DFT results

Compound, Space group, Case, Method, Mn-O distance (in the most stable configuration found) [Å]
cobalt metal, Fm-3m, "Mn-O pair (Mn on Co's site and interstitial O), 108-site supercell", r2SCAN, 1.94